DFT results

HSE06 run on ScMo2B4 in Immm finished: density of states within about 0.2 eV of the Fermi level = 0.185 states/eV per atom
r²SCAN+D3(BJ) run on ordered Hf0.8Zr0.2S1.8Te0.2 in P3m1, +3% [11-20] uniaxial strain finished: density of states within about 0.4 eV of the Fermi level = 0.184 states/eV per atom, energy relative to the unstrained cell = 7.957 meV/atom, uniaxial stress, positive in tension = 3.664 GPa
r2SCAN run on BaSrCa2O2Te2 in P3m1 finished: lowest optical phonon at the zone centre (negative if imaginary) = 47.78 cm⁻¹, mean electronic relative permittivity = 4.267, long-wavelength refractive index (mean over directions) = 2.066, birefringence (extraordinary less ordinary index) = -0.024
SevenNet-0 (machine-learned potential) run on SrCaPtAg in C2 finished: highest zone-centre vibration of the computed cell = 164.0 cm⁻¹
PBEsol run on TiNbMoGa in P4mm finished: lowest optical phonon at the zone centre (negative if imaginary) = 159.3 cm⁻¹, resistivity from phonons at 300 K (in the basal plane) = 26.37 μΩ cm, resistivity from phonons at 300 K (along c) = 28.57 μΩ cm, electron-phonon coupling constant λ = 0.223, electrons' mean free path at 300 K = 8.745 nm
MS-PBEl run on LuScTa2O8 in P2 finished: energy of formation = -3.14 eV/atom
MACE-MPA-0 (machine-learned potential) run on Nb4B2SnTe in P-6m2, +2.4% [11-20] uniaxial strain (remark: without LO-TO splitting) finished: top optical phonon = 471 cm-1
PBEsol run on RbTaF6 in Fm-3m, +2% [001] uniaxial strain, lateral dimensions fixed finished: computed smallest direct gap = 6.634 eV
PBEsol run on Mn3N in P6322 (remark: not the ground state; without LO-TO splitting) finished: top optical phonon = 636 cm-1
r2SCAN run on Be2Pb2BiSb3 in C2 finished: energy of formation = 0.09 eV/atom
PBEsol run on RbK4AuBi2 in R-3m finished: computed smallest direct gap = 0.626 eV
evGW0@r²SCAN run on ordered In0.25Al0.25Ga0.5As in I-4 finished: computed band gap = 1.62 eV